Task: estimate the DFT-PBE result for WBa$_3$S$_6$ (Fm$\bar{3}$m).
Answer: length of lattice vector a 10.58 Å, theoretical density 4.416 g/cc and avg. NN distance r$_{NN}$ 2.704 Å

Q: What does PBE+D3(BJ) give for ordered InSe$_{0.5}$S$_{0.5}$ (P$\bar{3}$m1)?
A: The length of lattice vector a is 3.956 Å, the c lattice constant is 16.46 Å, the theoretical density is 5.072 g/cc, the avg. NN distance r$_{NN}$ is 2.598 Å, the minimum distance from Se to its nearest neighbors is 2.644 Å and the d$_{max}$ from Se to its first coordination shell is 2.644 Å.